{"compound": "wurtzite Al₀.₆₇Sc₀.₃₃N alloyed with Ca at 2.08% of the metal sites and O at 2.08% of the non-metal sites", "system": "single-domain, fully relaxed Al₃₁Sc₁₆CaN₄₇O supercell, one special quasi-random structure", "method": "r2SCAN+rVV10", "remark": "not checked against measurements", "elastic constant C11 [GPa]": 303, "elastic constant C12 [GPa]": 150, "elastic constant C13 [GPa]": 134, "elastic constant C33 [GPa]": 195, "elastic constant C44 [GPa]": 102}
{"compound": "Ca-doped polar orthorhombic HfO₂ (Pca2₁) with Ca on 3.12% of cation sites and charge-compensating vacancies on 1.56% of O sites", "system": "ε_biax = +3%, (001) film, one Hf₃₁CaO₆₃ SQS, monodomain, axes: 1 long, 3 along P (P = 0 in fluorite)", "method": "DFT-LDA", "remark": "not checked against measurements", "elastic constant C11 [GPa]": 239, "elastic constant C22 [GPa]": 355, "elastic constant C33 [GPa]": 338, "elastic constant C23 [GPa]": 105, "elastic constant C13 [GPa]": 73, "elastic constant C12 [GPa]": 63}
{"compound": "wurtzite GaN with Be on 8.33% of the cation sites and Sn on 8.33% of the cation sites", "system": "stress-free, one quasi-random Ga40Be4Sn4N48 cell, single domain", "method": "HSE06 hybrid DFT", "remark": "not checked against measurements", "elastic constant C11 [GPa]": 353, "elastic constant C12 [GPa]": 127, "elastic constant C13 [GPa]": 96, "elastic constant C33 [GPa]": 377, "elastic constant C44 [GPa]": 96}
{"compound": "wurtzite Al₀.₇₅Sc₀.₂₅N:Hf with 6.25% cation-site substitution and 2.08% of cation sites vacant for charge compensation", "system": "(0001) thin film under -2% biaxial strain, one quasirandom Al₃₂Sc₁₂Hf₃N₄₈ supercell, monodomain state", "method": "DFT-LDA", "remark": "not checked against measurements", "elastic constant C11 [GPa]": 315, "elastic constant C12 [GPa]": 174, "elastic constant C13 [GPa]": 137, "elastic constant C33 [GPa]": 229, "elastic constant C44 [GPa]": 90}
{"compound": "Nd-doped polar orthorhombic HfO₂ (Pca2₁) with Nd on 6.25% of cation sites and charge-compensating vacancies on 1.56% of O sites", "system": "ε_biax = 0%, (111) film, one Hf₃₀Nd₂O₆₃ SQS, monodomain, axes: 1 long, 3 along P (P = 0 in fluorite)", "method": "DFT (PBEsol)", "remark": "not checked against measurements", "elastic constant C11 [GPa]": 359, "elastic constant C22 [GPa]": 370, "elastic constant C33 [GPa]": 366, "elastic constant C23 [GPa]": 124, "elastic constant C13 [GPa]": 113, "elastic constant C12 [GPa]": 142}
{"compound": "wurtzite AlN with Mg on 16.7% of the cation sites and Hf on 16.7% of the cation sites", "system": "(0001) film at +2% biaxial strain, one quasi-random Al32Mg8Hf8N48 cell, single domain", "method": "r2SCAN+rVV10", "remark": "not checked against measurements", "elastic constant C11 [GPa]": 293, "elastic constant C12 [GPa]": 126, "elastic constant C13 [GPa]": 121, "elastic constant C33 [GPa]": 178, "elastic constant C44 [GPa]": 113}
{"compound": "O-deficient orthorhombic Pca2_1 Hf₀.₅Zr₀.₅O₂ with uncompensated vacancies on 6.25% of the O sites", "system": "zero stress, single Hf₁₆Zr₁₆O₆₀ SQS, single domain, axis 1 ∥ long axis, axis 3 ∥ P (fluorite reference)", "method": "r2SCAN+rVV10", "remark": "not checked against measurements", "elastic constant C11 [GPa]": 376, "elastic constant C22 [GPa]": 370, "elastic constant C33 [GPa]": 309, "elastic constant C23 [GPa]": 114, "elastic constant C13 [GPa]": 110, "elastic constant C12 [GPa]": 155}
{"compound": "polar orthorhombic (Pca21) ZrO2 with La on 6.25% of the cation sites and compensating vacancies on 1.56% of the O sites", "system": "(001) film at +2% biaxial strain, one quasi-random Zr30La2O63 cell, single domain, axis 1 the long one and 3 along the polarization as counted from fluorite", "method": "DFT-LDA", "remark": "not checked against measurements", "elastic constant C11 [GPa]": 282, "elastic constant C22 [GPa]": 341, "elastic constant C33 [GPa]": 320, "elastic constant C23 [GPa]": 111, "elastic constant C13 [GPa]": 92, "elastic constant C12 [GPa]": 97}
{"compound": "polar o-HfO₂ co-doped on the cation sublattice with Y (6.25%) and Ta (6.25%)", "system": "ε_biax = -2%, (001) film, one Hf₂₈Y₂Ta₂O₆₄ SQS, monodomain, axes: 1 long, 3 along P (P = 0 in fluorite)", "method": "r2SCAN meta-GGA", "remark": "not checked against measurements", "elastic constant C11 [GPa]": 457, "elastic constant C22 [GPa]": 422, "elastic constant C33 [GPa]": 431, "elastic constant C23 [GPa]": 154, "elastic constant C13 [GPa]": 141, "elastic constant C12 [GPa]": 197}
{"compound": "lithium- and hafnium-codoped wurtzite GaN, with 4.17% and 8.33% of cation sites occupied, respectively", "system": "single-domain, fully relaxed Ga₄₂Hf₄Li₂N₄₈ supercell, one special quasi-random structure", "method": "r2SCAN meta-GGA", "remark": "not checked against measurements", "elastic constant C11 [GPa]": 318, "elastic constant C12 [GPa]": 126, "elastic constant C13 [GPa]": 101, "elastic constant C33 [GPa]": 333, "elastic constant C44 [GPa]": 86}
{"compound": "ZrO₂:(Sc,Cl) in the polar Pca2₁ phase, 3.12% cation-site Sc and 1.56% anion-site Cl", "system": "zero stress, single Zr₃₁ScO₆₃Cl SQS, single domain, axis 1 ∥ long axis, axis 3 ∥ P (fluorite reference)", "method": "DFT-LDA", "remark": "not checked against measurements", "elastic constant C11 [GPa]": 394, "elastic constant C22 [GPa]": 380, "elastic constant C33 [GPa]": 357, "elastic constant C23 [GPa]": 128, "elastic constant C13 [GPa]": 120, "elastic constant C12 [GPa]": 162}
{"compound": "zinc- and titanium-codoped wurtzite AlN, with 8.33% and 8.33% of cation sites occupied, respectively", "system": "single-domain, fully relaxed Al₄₀Zn₄Ti₄N₄₈ supercell, one special quasi-random structure", "method": "r2SCAN meta-GGA", "remark": "not checked against measurements", "elastic constant C11 [GPa]": 372, "elastic constant C12 [GPa]": 142, "elastic constant C13 [GPa]": 114, "elastic constant C33 [GPa]": 331, "elastic constant C44 [GPa]": 110}
{"compound": "Gd-doped wurtzite GaN with Gd on 8.33% of cation sites", "system": "(0001) thin film under 0% biaxial strain, one quasirandom Ga₄₄Gd₄N₄₈ supercell, monodomain state", "method": "DFT-LDA", "remark": "not checked against measurements", "elastic constant C11 [GPa]": 321, "elastic constant C12 [GPa]": 137, "elastic constant C13 [GPa]": 112, "elastic constant C33 [GPa]": 338, "elastic constant C44 [GPa]": 84}
{"compound": "zinc- and germanium-codoped wurtzite GaN, with 8.33% and 8.33% of cation sites occupied, respectively", "system": "single-domain, fully relaxed Ga₄₀Zn₄Ge₄N₄₈ supercell, one special quasi-random structure", "method": "r2SCAN+rVV10", "remark": "not checked against measurements", "elastic constant C11 [GPa]": 354, "elastic constant C12 [GPa]": 134, "elastic constant C13 [GPa]": 98, "elastic constant C33 [GPa]": 388, "elastic constant C44 [GPa]": 93}
{"compound": "Sn-doped polar orthorhombic ZrO₂ (Pca2₁) with Sn on 3.12% of cation sites", "system": "zero stress, single Zr₃₁SnO₆₄ SQS, single domain, axis 1 ∥ long axis, axis 3 ∥ P (fluorite reference)", "method": "HSE06 hybrid DFT", "remark": "not checked against measurements", "elastic constant C11 [GPa]": 321, "elastic constant C22 [GPa]": 397, "elastic constant C33 [GPa]": 390, "elastic constant C23 [GPa]": 125, "elastic constant C13 [GPa]": 85, "elastic constant C12 [GPa]": 121}
{"compound": "magnesium- and titanium-codoped wurtzite GaN, with 16.7% and 16.7% of cation sites occupied, respectively", "system": "(0001) thin film under -2% biaxial strain, one quasirandom Ga₃₂Mg₈Ti₈N₄₈ supercell, monodomain state", "method": "DFT-LDA", "remark": "not checked against measurements", "elastic constant C11 [GPa]": 326, "elastic constant C12 [GPa]": 158, "elastic constant C13 [GPa]": 123, "elastic constant C33 [GPa]": 338, "elastic constant C44 [GPa]": 71}
{"compound": "O-deficient orthorhombic Pca2_1 Hf₀.₇₅Zr₀.₂₅O₂ with uncompensated vacancies on 6.25% of the O sites", "system": "zero stress, single Hf₂₄Zr₈O₆₀ SQS, single domain, axis 1 ∥ long axis, axis 3 ∥ P (fluorite reference)", "method": "r2SCAN+rVV10", "remark": "not checked against measurements", "elastic constant C11 [GPa]": 383, "elastic constant C22 [GPa]": 384, "elastic constant C33 [GPa]": 346, "elastic constant C23 [GPa]": 121, "elastic constant C13 [GPa]": 115, "elastic constant C12 [GPa]": 153}
{"compound": "HfO₂ in the polar orthorhombic (Pca2₁) phase with anion-site N (6.25%) and compensating vacancies on 3.12% of the O sites", "system": "fully relaxed Hf₃₂O₅₈N₄ supercell, single-domain, x_1 along the long axis and x_3 along P, with P referenced to fluorite", "method": "r2SCAN+rVV10", "remark": "not checked against measurements", "elastic constant C11 [GPa]": 382, "elastic constant C22 [GPa]": 437, "elastic constant C33 [GPa]": 433, "elastic constant C23 [GPa]": 145, "elastic constant C13 [GPa]": 116, "elastic constant C12 [GPa]": 151}
{"compound": "wurtzite Al₀.₇₅Sc₀.₂₅N alloyed with Ca at 2.08% of the metal sites and O at 2.08% of the non-metal sites", "system": "single-domain, fully relaxed Al₃₅Sc₁₂CaN₄₇O supercell, one special quasi-random structure", "method": "r2SCAN+rVV10", "remark": "not checked against measurements", "elastic constant C11 [GPa]": 320, "elastic constant C12 [GPa]": 148, "elastic constant C13 [GPa]": 129, "elastic constant C33 [GPa]": 241, "elastic constant C44 [GPa]": 102}
{"compound": "In-doped wurtzite AlN with In on 8.33% of cation sites", "system": "(0001) thin film under +1% biaxial strain, one quasirandom Al₄₄In₄N₄₈ supercell, monodomain state", "method": "DFT (PBEsol)", "remark": "not checked against measurements", "elastic constant C11 [GPa]": 342, "elastic constant C12 [GPa]": 119, "elastic constant C13 [GPa]": 104, "elastic constant C33 [GPa]": 319, "elastic constant C44 [GPa]": 106}
{"compound": "Ce-doped polar orthorhombic HfO₂ (Pca2₁) with Ce on 3.12% of cation sites", "system": "zero stress, single Hf₃₁CeO₆₄ SQS, single domain, axis 1 ∥ long axis, axis 3 ∥ P (fluorite reference)", "method": "DFT-LDA", "remark": "not checked against measurements", "elastic constant C11 [GPa]": 424, "elastic constant C22 [GPa]": 415, "elastic constant C33 [GPa]": 398, "elastic constant C23 [GPa]": 142, "elastic constant C13 [GPa]": 136, "elastic constant C12 [GPa]": 173}
{"compound": "Sr-doped polar orthorhombic HfO₂ (Pca2₁) with Sr on 6.25% of cation sites and charge-compensating vacancies on 3.12% of O sites", "system": "ε_biax = 0%, (001) film, one Hf₃₀Sr₂O₆₂ SQS, monodomain, axes: 1 long, 3 along P (P = 0 in fluorite)", "method": "DFT (PBEsol)", "remark": "not checked against measurements", "elastic constant C11 [GPa]": 348, "elastic constant C22 [GPa]": 345, "elastic constant C33 [GPa]": 351, "elastic constant C23 [GPa]": 116, "elastic constant C13 [GPa]": 111, "elastic constant C12 [GPa]": 136}
{"compound": "Mg-doped polar orthorhombic HfO₂ (Pca2₁) with Mg on 3.12% of cation sites and charge-compensating vacancies on 1.56% of O sites", "system": "ε_biax = -1%, (001) film, one Hf₃₁MgO₆₃ SQS, monodomain, axes: 1 long, 3 along P (P = 0 in fluorite)", "method": "r2SCAN meta-GGA", "remark": "not checked against measurements", "elastic constant C11 [GPa]": 414, "elastic constant C22 [GPa]": 410, "elastic constant C33 [GPa]": 421, "elastic constant C23 [GPa]": 141, "elastic constant C13 [GPa]": 124, "elastic constant C12 [GPa]": 168}
{"compound": "zinc- and titanium-codoped wurtzite AlN, with 16.7% and 16.7% of cation sites occupied, respectively", "system": "single-domain, fully relaxed Al₃₂Zn₈Ti₈N₄₈ supercell, one special quasi-random structure", "method": "DFT-LDA", "remark": "not checked against measurements", "elastic constant C11 [GPa]": 336, "elastic constant C12 [GPa]": 149, "elastic constant C13 [GPa]": 130, "elastic constant C33 [GPa]": 286, "elastic constant C44 [GPa]": 92}